At the HSE06 level, monoclinic FeNb2Se6 (space group #12) shows a net moment of 0.29 μB per atom.
At the HSE06 level, monoclinic GeS2 (germanium disulfide) (space group #14) (on the lattice of SiS2) shows a computed band gap of 3.35 eV. In experiments on unstrained GeS2 (phase not stated), the band gap is 3.4 eV.
At the RPA@r2SCAN level, orthorhombic V2CoGa (space group #71) shows an energy of formation of -0.22 eV per atom.
According to PET-MAD-S 1.6 (machine-learned potential), tetragonal Y4HfN5 (space group #87) (remark: without LO-TO splitting) has a top optical phonon of 507 cm⁻¹.